Simulation summary

crystal & symmetry & system & theory & remark & γ_surf [J m⁻²] & experiment \\
\hline
Nb & Im-3m & (110) surface, 7.0 Å film & SevenNet-0 (machine-learned potential) & - & 2.47 & Nb (Im-3m): mean surface energy 2.21 J/m² (at melting point, in vacuum, zero creep) \\
orthorhombic HfTa2C3 (0 0 1) & No. 63 & thickness t = 6.7 Å & rev-vdW-DF2 & doubtful: it includes the strain energy of another functional's geometry & 1.96 & - \\
B27-TiB (0 0 1) & - & thickness t = 9.1 Å & revPBE & doubtful: it includes the strain energy of another functional's geometry & 3.12 & - \\
monoclinic Hf3Zr2TiN6 (1 0 0) & No. 12 & thickness t = 9.5 Å & MACE-MPA-0 (machine-learned potential) & - & 2.35 & - \\